Computed values

1. Sr$_2$N (strontium subnitride) (space group R$\bar{3}$m), (11$\bar{2}$0) surface plane, d$_{slab}$ = 3.8 Å: DFT-PBE (remark: doubtful: it includes the strain energy of another functional's geometry) E$_{surf}$ 0.4 J/m^2
2. LiBiI4 (space group Imma), (110) surface, 6.3 Å film: DFT-PBE E$_{surf}$ 0.1 J/m^2
3. cubic zirconium mononitride(110) surface, d$_{slab}$ = 6.5 Å: DFT-PBEsol (remark: doubtful: it includes the strain energy of another functional's geometry) E$_{surf}$ 3.1 J/m^2
4. CdSnAs$_2$ (cadmium tin arsenide) (space group R$\bar{3}$m), (11$\bar{2}$0) surface plane, d$_{slab}$ = 4.0 Å: DFT (LDA) (remark: doubtful: it includes the strain energy of another functional's geometry) E$_{surf}$ 0.5 J/m^2
5. Si5C (space group Imm2), (100) surface, 7.1 Å film: DFT-PBE (remark: doubtful: it includes the strain energy of another functional's geometry) E$_{surf}$ 1.3 J/m^2
6. PdCu$_5$(100) surface (space group C2/m), d$_{slab}$ = 19.0 Å: DFT-PBEsol (remark: doubtful: it includes the strain energy of another functional's geometry) E$_{surf}$ 1.7 J/m^2
7. rutile titania(100) surface (space group P4$_2$/mnm), d$_{slab}$ = 4.6 Å: DFT-PBEsol E$_{surf}$ 0.8 J/m^2; vs observed: TiO2 (rutile, P42/mnm): mean surface energy = 2.2 J/m² (surface enthalpy)
8. ZrSnSe$_4$(110) surface (space group Imma), d$_{slab}$ = 5.4 Å: MS2 (remark: doubtful: it includes the strain energy of another functional's geometry) E$_{surf}$ 0.3 J/m^2